First-principles data

According to r²SCAN+rVV10, the etch step *YF3 + *O + HF(g) + H2O(g) → *YF3-F + *O-H + H2O(g) (HF splitting its H-F bond over YF3 and O, with H2O as the proton's relay) on bixbyite-structure Y₂O₃(111) after fluorination, 9.3 F·nm⁻² (1.94 nm² cell) (remark: the surface has many forms, and lower ones may exist) has a ZPE correction to the activation energy from the adsorbed state of -0.11 eV, a zero-point energy correction to the TS energy with respect to the isolated reactants of 0.08 eV, a zero-point energy correction to the co-adsorption energy of the two reactant molecules of 0.19 eV and a zero-point vibrational energy (ZPVE) correction to the reaction energy, with reactants and products at infinite separation of 0.10 eV.
At the r²SCAN+rVV10 level, the reaction SiH2CH3* + H* → SiH2* + CH4(g) (elimination from an adsorbed fragment; the group's CH3 leaves with the other site's H) at two bonded surface atoms (Ge-SiH2CH3 and Ge-H) on otherwise H-terminated Ge(110) (1.36 nm² cell) shows a zero-point-energy correction to the energy barrier from the initial state of the path of -0.09 eV.
At the r²SCAN+rVV10 level, the etch step (*O)3SiF + HF(g) → (*O)2SiF2 + *OH (HF breaking the Si-O back bond; biaxially strained by +4%) on hydroxylated (101) face of α-cristobalite (SiO₂) bearing 4.9 Q³ silanols per nm² (1.76 nm² cell) shows a ZPE correction to the activation energy from the adsorbed state of -0.08 eV, a zero-point energy correction to the TS energy with respect to the isolated reactants of 0.01 eV, a ΔZPE_ads (before reaction) of 0.08 eV and a ΔE_ZPE for forming the product from the separated reactants of 0.10 eV.
At the r²SCAN+rVV10 level, the reaction O-H* + SnMe4 → O-SnMe3* + CH4 (first ligand exchange) on hydroxylated rutile SnO₂(110) with 4.7 terminal and 4.7 bridging OH groups per nm² (1.29 nm² cell) (remark: sensitive to the slab's thickness) shows a zero-point energy correction to the activation energy from the adsorbed state of -0.15 eV, a ZPE correction to the transition state energy, referenced to the separated reactants of -0.15 eV, a ΔE_ZPE of adsorption, prior to reaction of 0.00 eV and a ZPE contribution to the overall reaction energy, with reactants and products both at infinite separation of -0.06 eV.
According to r²SCAN+rVV10, the etch step *RuO3 + *F → RuO3F(g) (the Ru is an adatom, and takes F from the terrace) on Ru(10-10) with 4.4 F per nm² on its terrace (0.92 nm² cell) (remark: its electronic state is in doubt; r2SCAN+rVV10's magnetism here may be an artefact; the saddle may be that of another motion) has a ΔZPE of the barrier of -0.01 eV.
At the r²SCAN+rVV10 level, the etch step F2(g) → F (on a further Ge) + F (on its neighbour Si and the site's own Ge), with the surface's Si-Ge (the named bond) parted (the first reaction of F2 near the Ge-Si back bond of (*Si)2(*SiF)GeF) on Si0.5Ge0.5(100)-(2×1), with one F on each dimer atom (near the site: one Si atom starts bonded to Si at 2.35, Ge at 2.39, Ge at 2.40, Ge at 2.40 Å, 1.22 nm² cell) (remark: one random arrangement of the alloy) shows a zero-point correction to the activation barrier from the adsorbed state of -0.02 eV, a ZPE correction to the transition-state energy (vs. separated reactants) of 0.00 eV, a zero-point vibrational energy correction to the adsorption energy before reaction of 0.02 eV and a reaction ZPE change, ΔZPE_rxn (product minus separated reactants) of 0.04 eV.
According to r²SCAN+rVV10, the reaction O-H* + (O)2Ti(NMe2)2* → (O)3Ti(NMe2)* + HNMe2 (later ligand exchange; following O-H* + Ti(NMe2)4 → O-Ti(NMe2)3* + HNMe2 and then O-H* + O-Ti(NMe2)3* → (O)2Ti(NMe2)2* + HNMe2; the grafted Ti is bonded to two O of the surface) on hydroxylated anatase TiO2(001), with 4.7 terminal OH per nm² (1.28 nm² cell) (remark: the proton has already passed before the step; the starting fragment isn't quite the equation's) has a ZPVE correction to the energy barrier, referenced to an intermediate of -0.04 eV.
At the r²SCAN+rVV10 level, the reaction H2O(g) → OH* + H* (dissociative adsorption) at the two atoms of one dimer (bare Si and bare Si) on otherwise H-covered 3C-SiC(001)-2×1 (1.52 nm² cell) shows a zero-point energy correction to the activation energy from the adsorbed state of -0.15 eV, a ZPE correction to the transition state energy, referenced to the separated reactants of -0.03 eV, a ΔE_ZPE of adsorption, prior to reaction of 0.12 eV and a difference in zero-point energy between the product and the separated reactants (product minus reactants) of 0.07 eV.
According to r²SCAN+rVV10, the reaction AlMe3 → AlMe2* + Me* (dissociative adsorption) on bare Au(111) (1.16 nm² cell) has a zero-point energy correction to the activation energy from the adsorbed state of -0.01 eV, a ZPE correction to the transition state energy, referenced to the separated reactants of 0.05 eV, a ΔE_ZPE of adsorption, prior to reaction of 0.05 eV and a difference in zero-point energy between the product and the separated reactants (product minus reactants) of 0.04 eV.